Calculated properties

tetragonal HfTiN$_2$ [No. 123], W at the Hf position, 25% W substitution by DFT (PBE) => N(E) within ~0.4 eV of E$_F$ 0.367 states/eV per atom
fcc Ti by DFT (r2SCAN) => N(E) within ~0.4 eV of E$_F$ 1.554 states/eV per atom
rocksalt SnAs [No. 225], Sb at the As position, 12.5% Sb substitution by DFT (PBEsol) (remark: doubtful) => N(E) within ~0.4 eV of E$_F$ 0.413 states/eV per atom
rhombohedral In$_2$PSb [No. 160] by DFT (PBEsol) => N(E) within ~0.4 eV of E$_F$ 0.064 states/eV per atom
pyrite-type SiP$_2$, neutral Si antisite on the P site, supercell of 24 atoms by DFT (r2SCAN) => N(E) within ~0.4 eV of E$_F$ 0.172 states/eV per atom
cubic Ga$_3$Te$_4$ [No. 227], Zn at the Ga position (4-fold site), 16.7% Zn substitution by DFT (PBE) => N(E) within ~0.4 eV of E$_F$ 0.267 states/eV per atom
B2 TiRu, W at the Ti position, 12.5% W substitution by DFT (r2SCAN) (remark: doubtful) => N(E) within ~0.4 eV of E$_F$ 0.468 states/eV per atom
hexagonal TaNb$_3$C$_4$ [No. 187], neutral Ta vacancy, supercell of 32 atoms by DFT (PBE) => N(E) within ~0.4 eV of E$_F$ 0.355 states/eV per atom
tetragonal LaMn$_2$Ge$_2$ [No. 139], neutral Ge vacancy, supercell of 25 atoms by DFT (PBE) => N(E) within ~0.4 eV of E$_F$ 0.819 states/eV per atom, spin polarization near E$_F$ -26.17 %, total spin magnetic moment of the cell 23.2 μB, maximum spin magnetic moment on a single atom 2.754 μB
hexagonal TaNbS$_4$ [No. 187], N at the S position (next to 3 Ta), on 1 of 16 sublattice sites by PBE+D3(BJ) (remark: doubtful) => N(E) within ~0.4 eV of E$_F$ 0.642 states/eV per atom
orthorhombic VTaO$_4$ [No. 65], neutral vanadium antisite on the Ta site, supercell of 24 atoms by revTPSS => N(E) within ~0.4 eV of E$_F$ 0.405 states/eV per atom, spin polarization near E$_F$ 99.91 %, total spin magnetic moment of the cell 8 μB, maximum spin magnetic moment on a single atom 1.665 μB
trigonal Pt$_4$Te$_7$S [No. 143], Bi at the Te position (site 2 of 3), on 1 of 21 sublattice sites by optB88-vdW => N(E) within ~0.4 eV of E$_F$ 0.352 states/eV per atom